Calculated properties

SrHOI (space group #186) by PBEsol => static dielectric constant κ 7.5